bare Si(100), with buckled dimers (p(2×2)), C atom (bonded to 3 H and C; one of 3 alike) of intact adsorbed tBuNH2, coverage 0.85 per nm² / PBEsol ΔSCF on r²SCAN+rVV10 geometries / C 1s XPS binding energy referred to the vacuum level of the surface before adsorption and calibrated to a single measured peak 290.18 eV
bare NiSi(010), in the setting Pnma, whose b is the shortest axis, C atom (bonded to H and 2 C, and to Ni of the surface) of intact adsorbed hexafluoroacetylacetone (enol), coverage 0.89 per nm² / PBEsol ΔSCF on r²SCAN+rVV10 geometries (remark: its lab check passed, but had no case like this; the thin slab distorts; the surface is metastable, as it has a lower form) / carbon 1s electron binding energy below the Fermi level after calibration against a single experimental peak 284.80 eV
clean GaN(101̄0) surface, C atom (in C2H6N; bonded to 3 H and N; one of 2 alike) of the adsorbed product of the step SiMe3(NMe2) → SiMe3* + NMe2*, coverage = 1.01/nm2 / r²SCAN ΔSCF on r²SCAN+rVV10 geometries (remark: its lab check passed, but had no case like this; the product may have lower forms) / C 1s XPS binding energy referred to the vacuum level of the surface before adsorption and calibrated to a single measured peak 289.88 eV
adsorbate-free Mo (110) facet, C atom (in C4H4S; bonded to H, C and S, and to Mo of the surface) of reacted thiophene (rearranged), coverage = 0.89/nm2 / PBEsol ΔSCF on r²SCAN+rVV10 geometries (remark: its lab check passed, but had no case like this; other products may be lower) / carbon 1s electron binding energy below the Fermi level after calibration against a single experimental peak 284.14 eV
adsorbate-free Rh (111) facet, C atom (bonded to 2 H, O and C; one of 4 alike) of intact adsorbed Si(OEt)4, coverage = 1.01/nm2 / RPBE ΔSCF on r²SCAN+rVV10 geometries (remark: its lab check passed, but had no case like this; the hole is probably overscreened in this small cell) / carbon 1s electron binding energy below the Fermi level after calibration against a single experimental peak 286.61 eV
α-cristobalite SiO2(101) with 4.9 single silanols per nm², C atom (in a molecule with no bond to the surface; bonded to 3 H and N; one of 4 alike) of intact adsorbed SiMe2(NMe2)2, coverage 0.61 per nm² / PBEsol ΔSCF on r²SCAN+rVV10 geometries (remark: its lab check passed, but had no case like this) / C 1s XPS binding energy referred to the vacuum level of the surface before adsorption and calibrated to a single measured peak 291.06 eV
clean RuAl(110) surface, C atom (in C12H13Ru; bonded to H and 2 C, and to Ru of the surface; one of 2 alike) of reacted (benzene)(1,3-cyclohexadiene)ruthenium (split into C12H13Ru (on Al and Ru) and H (on Ru)), coverage = 1.00/nm2 / r²SCAN ΔSCF on r²SCAN+rVV10 geometries (remark: its lab check passed, but had no case like this; other products may be lower) / carbon 1s electron binding energy below the Fermi level after calibration against a single experimental peak 284.22 eV
gaseous tetrakis(diethylamido)titanium (Ti(NEt2)4), C atom (bonded to 3 H and C; one of 8 alike), molecule in isolation / RPBE ΔSCF on r²SCAN+rVV10 geometries / EB(C 1s) (E_vac = 0, calibrated to one experimental line) 289.89 eV / C 1s BE shift from C with 4 bonded H neighbors in CH₄ vapor -0.95 eV
adsorbate-free Ru (0001) facet, C atom (in C14H17Ru; bonded to H, 2 C and Ru; one of 5 alike) of the adsorbed product of the step Ru(EtCp)2 → C14H17Ru* + H* (Ru(EtCp)2 dissociates at a C-H bond of an ethyl's CH3), coverage = 0.99/nm2 / PBEsol ΔSCF on r²SCAN+rVV10 geometries (remark: its lab check passed, but had no case like this; the product may have lower forms; the hole is probably overscreened in this small cell; a charge-transfer final state, so the main line may lie higher) / carbon 1s electron binding energy below the Fermi level after calibration against a single experimental peak 285.35 eV
gaseous tricarbonyl(methylcyclopentadienyl)manganese (Mn(MeCp)(CO)3), C atom (bonded to O and Mn; one of 3 alike), isolated molecule / HSE06 ΔSCF on r²SCAN+rVV10 geometries (remark: its lab check passed, but lacked some of these elements) / EB(C 1s) (E_vac = 0, calibrated to one experimental line) 293.02 eV / C 1s BE shift from C with 4 bonded H neighbors in CH₄ vapor 2.18 eV
bare InP(110), C atom (in CH3; bonded to 3 H, and to In of the surface) of reacted GaMe3 (split into C2H6Ga (on P) and CH3 (on In)), coverage 0.68 per nm² / HSE06 ΔSCF on r²SCAN+rVV10 geometries (remark: its lab check passed, but had no case like this; other products may be lower) / C 1s XPS binding energy referred to the vacuum level of the surface before adsorption and calibrated to a single measured peak 287.88 eV
hydroxylated α-Al₂O₃(0001) surface with 15.3 bridging OH groups per nm², C atom (in C2H6AlO3; bonded to 3 H and O) of the adsorbed product of the step O-AlMe2* + O3 → O-AlMe(OOOMe)* (earlier: AlMe3 monomer binds at O-H and loses Me as CH4), coverage = 0.73/nm2 / HSE06 ΔSCF on r²SCAN+rVV10 geometries (remark: its lab check passed, but had no case like this; the product may have lower forms) / C 1s XPS binding energy referred to the vacuum level of the surface before adsorption and calibrated to a single measured peak 290.77 eV